r2SCAN+rVV10 predicts that Sr$_2$PdBi$_2$ (C2/m) has an average QTAIM charge of Sr of 1.36 e, an average QTAIM charge of Pd of -0.85 e and an average QTAIM charge of Bi of -0.93 e.

r2SCAN meta-GGA predicts that AlCm$_3$TiS$_7$ (P6$_3$) has an average QTAIM charge of Al of 2.35 e, a mean net atomic charge of curium from Bader analysis of 1.86 e, an average QTAIM charge of Ti of 1.46 e and an average QTAIM charge of S of -1.34 e.

r2SCAN meta-GGA gives Hf$_3$Ag$_5$ (P4/mmm) an average QTAIM charge of Hf of 0.45 e and an average QTAIM charge of Ag of -0.27 e.

r2SCAN+U gives Na$_3$FeO$_3$ (Cc) an average QTAIM charge of Na of 0.86 e, an average QTAIM charge of Fe of 1.69 e and an average QTAIM charge of O of -1.42 e.

r2SCAN+rVV10 gives NdSb (Fm-3m) an average QTAIM charge of Nd of 1.59 e and an average QTAIM charge of Sb of -1.59 e.

r2SCAN meta-GGA gives Hf$_2$TiNi$_2$ (P4/mbm) an average QTAIM charge of Hf of 1.31 e, an average QTAIM charge of Ti of 0.83 e and an average QTAIM charge of Ni of -1.73 e.

r2SCAN meta-GGA gives Sc$_2$Ti$_2$O$_5$S$_2$ (I4/mmm) an average QTAIM charge of Sc of 1.98 e, an average QTAIM charge of Ti of 2.33 e, an average QTAIM charge of O of -1.24 e and an average QTAIM charge of S of -1.21 e.

r2SCAN+rVV10 gives NaSnSbBr6 (P42nm) an average QTAIM charge of Na of 0.88 e, an average QTAIM charge of Sn of 1.23 e, an average QTAIM charge of Sb of 1.45 e and an average QTAIM charge of Br of -0.59 e.

r2SCAN+rVV10 predicts that Cs2TlRhBr6 (Fm-3m) has an average QTAIM charge of Cs of 0.86 e, an average QTAIM charge of Tl of 0.73 e, an average QTAIM charge of Rh of 0.71 e and an average QTAIM charge of Br of -0.53 e.

r2SCAN+rVV10 gives C$_{10}$H$_6$Br$_2$O$_2$ (P2$_1$/c) an average QTAIM charge of C of 0.19 e, an average QTAIM charge of H of 0.10 e, an average QTAIM charge of O of -1.20 e and an average QTAIM charge of Br of -0.05 e.

r2SCAN meta-GGA predicts that Nb$_4$FeNi (P4/mcc) has an average QTAIM charge of Nb of 0.55 e, an average QTAIM charge of Fe of -1.05 e and an average QTAIM charge of Ni of -1.17 e.

r2SCAN meta-GGA gives Y2MgNi4Sn3 (P-4m2) an average QTAIM charge of Y of 1.72 e, an average QTAIM charge of Mg of 1.48 e, an average QTAIM charge of Ni of -0.91 e and an average QTAIM charge of Sn of -0.42 e.

r2SCAN+rVV10 predicts that C$_6$H$_6$CdN$_4$O$_4$ (P$\bar{1}$) has an average QTAIM charge of Cd of 1.40 e, an average QTAIM charge of C of 0.44 e, an average QTAIM charge of O of -1.11 e, an average QTAIM charge of N of -0.36 e and an average QTAIM charge of H of 0.30 e.

r2SCAN meta-GGA gives RbCuZrSe2S (Cmcm) an average QTAIM charge of Rb of 0.82 e, an average QTAIM charge of Cu of 0.40 e, an average QTAIM charge of Zr of 2.08 e, an average QTAIM charge of Se of -1.08 e and an average QTAIM charge of S of -1.15 e.

r2SCAN meta-GGA predicts that CoRuGa$_2$ (P4/mmm) has an average QTAIM charge of Co of -0.25 e, an average QTAIM charge of Ru of -0.63 e and an average QTAIM charge of Ga of 0.44 e.

r2SCAN meta-GGA gives Sr$_2$TcO$_4$ (I4/mmm) an average QTAIM charge of Sr of 1.60 e, an average QTAIM charge of Tc of 2.07 e and an average QTAIM charge of O of -1.32 e.